{"compound": "sodium magnesium aluminum selenide NaMg2AlSe4", "space_group": "I-42m", "method": "r²SCAN", "Voigt–Reuss–Hill shear modulus [GPa]": 14.01, "Hill-averaged Young's modulus [GPa]": 37.90, "elastic stiffness c11 [GPa]": 67.53, "elastic stiffness c12 [GPa]": 35.28, "elastic stiffness c13 [GPa]": 39.27}
{"compound": "LiO4Cl", "space_group": "P42/nmc", "method": "DFT-LDA", "directional harmonic mean hole mass ⟨1/mh*⟩⁻¹ [m0]": 2.516}
{"compound": "Cd4Hg2S2SeTe3", "space_group": "Cm", "system": "at the lattice parameters of Hg2Zn4S2Te3Se", "method": "r²SCAN", "remark": "doubtful: the gap is so narrow that the bands may be crossed or inverted", "calculated band gap [eV]": 0.0}
{"compound": "Ta3Co7MoAl intermetallic", "space_group": "P3m1", "method": "r²SCAN", "remark": "doubtful", "atomic volume [Å³ per atom]": 13}
{"compound": "Pb3CdTe4", "space_group": "R-3m", "method": "r²SCAN", "unit cell dimension a [Å]": 4.540, "c-axis length [Å]": 44.45, "ρ [g/cm3]": 7.814, "mean nearest-neighbour distance [Å]": 3.187}
{"compound": "KF", "space_group": "Fm-3m", "expt.": "band gap 10.8 eV (rock salt, mostly low-temperature values)", "method": "LDA (VWN)", "calculated band gap [eV]": 5.9}
{"compound": "iron indium tin oxide FeIn2SnO6", "space_group": "R3", "method": "r²SCAN", "ρ [g/cm3]": 6.835, "mean nearest-neighbour distance [Å]": 2.072, "unit cell dimension a [Å]": 5.419, "c-axis length [Å]": 14.34}
{"compound": "MgO6Sc2Si", "space_group": "R-3", "method": "mBJ", "me* [m0]": 2.92}